Calculated properties

## C10H4F2O2S [#62]
r²SCAN + SOC results
SOC-induced valence-band spin splitting: 0.00 meV
valence-band spin-splitting coefficient α: 0.00 eV Å
magnitude of the conduction-band spin splitting: 0.00 meV
conduction-band spin-splitting constant α: 0.00 eV Å

## C6H4N2O2S3 [#14]
r²SCAN + SOC results
SOC-induced valence-band spin splitting: 0.00 meV
valence-band spin-splitting coefficient α: 0.00 eV Å
magnitude of the conduction-band spin splitting: 0.00 meV
conduction-band spin-splitting constant α: 0.00 eV Å